Within r2SCAN with HSE06's shift, non-crystalline Sn₀.₄₂Zn₀.₂₇Al₀.₂₅Ga₀.₀₆O₁.₅₇ (remark: a learned potential made the glass) is found to have a refractive index at a wavelength of 633 nm of 1.944. Within r2SCAN with HSE06's shift, non-crystalline Si₀.₅₃N₀.₂₆H₀.₁₃O₀.₀₈ (ρ = 2.185 g/cm³) (remark: a learned potential made the glass; this method failed a lab check: refractive index) is found to have a refractive index at a wavelength of 633 nm of 2.677. Within r2SCAN with HSE06's shift, non-crystalline Ga₀.₆Sn₀.₁₆In₀.₁₃Zn₀.₁₁O₁.₅₂ (remark: a learned potential made the glass) is found to have a refractive index at a wavelength of 633 nm of 1.970. Within r2SCAN with HSE06's shift, non-crystalline indium tin oxide (Sn/(In+Sn) = 0.49) (remark: a learned potential made the glass) is found to have a refractive index at a wavelength of 633 nm of 2.138. non-crystalline B₀.₆₅N₀.₃₅ (ρ = 2.160 g/cm³) was studied in r2SCAN with HSE06's shift (remark: a learned potential made the glass; this method failed a lab check: refractive index), where its refractive index at a wavelength of 633 nm equals 2.603. Within r2SCAN with HSE06's shift, amorphous In48Mg24Ga20Zn8 oxide (remark: a learned potential made the glass) is found to have a refractive index at a wavelength of 633 nm of 1.999. non-crystalline Sn₀.₆₅Ga₀.₂₃Al₀.₁₂O₁.₈₂ was studied in r2SCAN with HSE06's shift (remark: a learned potential made the glass), where its refractive index at a wavelength of 633 nm equals 1.993. non-crystalline Zn₀.₅₇In₀.₂₄Hf₀.₁₄Al₀.₀₅O₁.₂₈ was studied in r2SCAN with HSE06's shift (remark: a learned potential made the glass), where its refractive index at a wavelength of 633 nm equals 2.016. Within r2SCAN with HSE06's shift, amorphous Zn57In29Ga14 oxide (remark: a learned potential made the glass) is found to have a refractive index at a wavelength of 633 nm of 2.087. Within r2SCAN with HSE06's shift, non-crystalline indium zinc tin oxide (Zn/(In+Zn+Sn) = 0.33, Sn/(In+Zn+Sn) = 0.25) (remark: a learned potential made the glass) is found to have a refractive index at a wavelength of 633 nm of 2.126. non-crystalline indium tin gallium oxide (Sn/(In+Sn+Ga) = 0.1, Ga/(In+Sn+Ga) = 0.05) was studied in r2SCAN with HSE06's shift (remark: a learned potential made the glass), where its refractive index at a wavelength of 633 nm equals 2.134. Within r2SCAN with HSE06's shift, non-crystalline silicon-nitrogen (65 at.% Si and 35 at.% N, ρ = 2.270 g/cm³) (remark: a learned potential made the glass; this method failed a lab check: refractive index) is found to have a refractive index at a wavelength of 633 nm of 2.994. non-crystalline Sn₀.₇₇Mg₀.₁₆Zn₀.₀₇Ox was studied in r2SCAN with HSE06's shift (remark: a learned potential made the glass), where its refractive index at a wavelength of 633 nm equals 2.028. Within r2SCAN with HSE06's shift, non-crystalline zinc indium gallium oxide (In/(Zn+In+Ga) = 0.3, Ga/(Zn+In+Ga) = 0.05) (remark: a learned potential made the glass) is found to have a refractive index at a wavelength of 633 nm of 2.112. non-crystalline Sn₀.₇₁Zn₀.₂₂Ga₀.₀₇O₁.₇₅ was studied in r2SCAN with HSE06's shift (remark: a learned potential made the glass), where its refractive index at a wavelength of 633 nm equals 2.044. Within r2SCAN with HSE06's shift, amorphous In90Si10 oxide (remark: a learned potential made the glass) is found to have a refractive index at a wavelength of 633 nm of 2.081.